DFT-LDA run on Ag2SiTe3 [Cmc21, #36] finished: electron band mass = 0.08 m0
GGA-PBEsol run on BaCaPCl [R3m, #160] finished: electron band mass = 0.48 m0
r2SCAN meta-GGA run on RbNaMg2P2 [P4mm] finished: electron band mass = 0.24 m0
TPSS run on MgHgS2 [I-42d] finished: electron band mass = 0.19 m0
TASK run on Mg2ZrO4 [Imma, #74] finished: electron band mass = 1.31 m0
EV93 run on Rb2ZnI3Cl [Immm, #71] finished: electron band mass = 0.49 m0
GGA-PBEsol run on Sr2B2S5 [P1, #1] finished: electron band mass = 1.64 m0
HSE06+D3(BJ) run on AuSbS2 [Pnma] finished: electron band mass = 0.50 m0
mBEEF run on CaMgS2 [P4/mmm, #123] finished: electron band mass = 0.35 m0
N12 run on TlPS2Se2 [P1] (remark: doubtful) finished: electron band mass = 0.30 m0
mBEEF run on AcZn2VN4 [I-42m, #121] finished: electron band mass = 0.93 m0
GGA-PBEsol run on PbGeSTe [Cm, #8] finished: electron band mass = 0.26 m0
AK13 run on Ba2MgSb2 [Cmc21, #36] finished: electron band mass = 0.46 m0
GAM run on Ag2CuAsO4 [P1, #1] (remark: doubtful: the gap is so narrow that the bands may be inverted) finished: electron band mass = 0.98 m0
r2SCAN meta-GGA run on LiCuGa2SeS3 [Cm, #8] finished: electron band mass = 0.22 m0
WC run on Sr3OS2 [P-3m1, #164] finished: electron band mass = 0.44 m0
r2SCAN meta-GGA run on Al4Si4AsP3 [Cm, #8] (remark: doubtful) finished: electron band mass = 0.34 m0
HLE17 run on RbYTe2 [R-3m, #166] finished: electron band mass = 0.71 m0
r2SCAN+D4 run on LaSeO3Cl [P21/m, #11] (remark: doubtful) finished: electron band mass = 2.50 m0
GGA-PBEsol run on Cs2HgPbS4 [C2, #5] finished: electron band mass = 0.46 m0
WC run on CaZrRhAl [F-43m, #216] finished: electron band mass = 1.45 m0
r2SCAN+D3(BJ)-ATM run on In5Ga2P5As2 [R3m, #160] finished: electron band mass = 0.07 m0
DFT-LDA run on SnSi5 [I-4m2] (remark: doubtful: the gap is so narrow that the bands may be inverted) finished: electron band mass = 0.28 m0
GGA-PBEsol run on BaCaZnSe3 [Cmcm, #63] finished: electron band mass = 0.42 m0
DFT-LDA run on LiScSnPbO6 [R3] finished: electron band mass = 0.45 m0
LAK run on YScAlN3 [P3m1, #156], ε_[0001] = -1%, uniaxial finished: electron band mass = 0.33 m0
r2SCAN meta-GGA run on Cs2MgSnCl6 [Fm-3m, #225] finished: electron band mass = 0.47 m0
GGA-PBEsol run on Cd2Mg3S3Se2 [Imm2, #44] finished: electron band mass = 0.18 m0
DFT-LDA run on Ra2ZnTeO6 [Fm-3m, #225] finished: electron band mass = 0.16 m0
MVS run on GaAl2P2N [Imm2, #44] finished: electron band mass = 0.32 m0
MS2 run on NaAlS2 [R3m, #160] finished: electron band mass = 0.46 m0
r2SCAN meta-GGA run on CaSn2Pb2S5 [Imm2, #44] finished: electron band mass = 0.25 m0